Calculated properties

HSE06 run on Cs2U2O7 (caesium diuranate) (C2/m, No. 12), neutral interstitial oxygen, 33-atom supercell, elemental reference states (remark: doubtful: it includes the strain energy of another functional's geometry) finished: ΔEf = 1.34 eV
PBEsol run on ZrHfO (P21/c, No. 14), vanadium dopant on a zirconium site, 1 of 8 replaced finished: density of states within about 0.4 eV of the Fermi energy = 0.429 states/eV per atom
HSE06 run on TiHfN (P3m1, No. 156), carbon dopant on a nitrogen site, 1 of 9 replaced finished: density of states within about 0.4 eV of the Fermi energy = 0.524 states/eV per atom
r2SCAN run on HfTe2 (hafnium(IV) telluride) (P63mc, No. 186), scandium dopant on a hafnium site, 1 of 8 replaced (remark: doubtful: it includes the strain energy of another functional's geometry) finished: energy of substitution = -0.64 eV
DD-RSH-CAM run on CuB2SnO6 (P-1, No. 2) finished: calculated ε(lowest unoccupied) − ε(highest occupied) = 6.248 eV, largest on-site spin moment = 0.905 Bohr magnetons
r2SCAN+rVV10 run on CoRu8Mo5 (Cm, No. 8), lead dopant on a molybdenum site (next to 8 Mo and 4 Ru), 1 of 15 replaced finished: density of states within about 0.4 eV of the Fermi energy = 0.921 states/eV per atom
rVV10 run on In2Te3 (indium sesquitelluride) (P1, No. 1), 2D slab, layer number N = 1 finished: IP = 5.14 eV
GFN1-xTB (tight binding) run on Mo3TaSe8 (Pmm2, No. 25), sulfur dopant on a selenium site (site 3 of 4), 1 of 16 replaced (remark: doubtful: it relaxed to a cell whose proportions differ from the given one's by over 8%) finished: density of states within about 0.4 eV of the Fermi energy = 0.327 states/eV per atom